- monoclinic CsSnCl₃: r2SCAN+rVV10 hole eff. mass (a direction) 0.42 m₀, mh* (∥ b) 5.8 m₀, hole effective mass mh* normal to the (001) plane 8.8 m₀
- CuBr₂ (No. 12): r2SCAN+U+rVV10 Cu–Br nearest-neighbor distance 2.42 Å
- La₃NiGa (No. 12): DFT-r2SCAN EFG Vzz (Ni) 4.16 ×10²¹ V/m², (Vxx − Vyy)/Vzz at the Ni site 0.82, abs(CQ) for Ni 16.3 MHz, maximum nickel nuclear quadrupole resonance (NQR) frequency 9.02 MHz, EFG Vzz (Ga) 2.94 ×10²¹ V/m², (Vxx − Vyy)/Vzz at the Ga site 0.34
- Y₂Ta₂C₃ (No. 12): DFT-r2SCAN Re(ε) at 633 nm 6.1, dielectric loss factor ε″ at 633 nm wavelength 14